DFT results

According to PBEsol+SOC, tetragonal Cu2MgNZn (No. 123) has an average DOS within approximately ±0.4 eV of the Fermi level of 0.341 states/eV per atom.